Formula & Case & Method & Remark & Electric quadrupole coupling constant C_Q of the O-17 nucleus [MHz] \\
\hline
amorphous InGaZnO4 of low density (5.24 g/cm³) & O atom (bonded to 2 In and 2 Zn; 3.63 Å from the defect) at interstitial H (charge -1; as a hydroxyl; nearest metals Ga at 2.5 Å, In at 2.6 Å, In at 2.8 Å, In at 2.8 Å and In at 3.1 Å) & HSE06 on r²SCAN geometries & such values missed their lab check; a learned potential made the glass; metals trap two of the electrons, and in HSE06 such forms are almost never as stable as charge +1 & -2.18 \\